Crystal	System	Functional	Remark	¹⁷O QCC (C_Q) [MHz]	Asymmetry parameter of the nuclear quadrupole interaction
amorphous InGaZnO4 (cooled at 270 K/ps)	O atom (bonded to 3 In and 1 Zn at 2.02 to 2.32 Å), defect-free, quenched sample 7	r²SCAN	such values missed their lab check; a learned potential made the glass	-3.57	0.89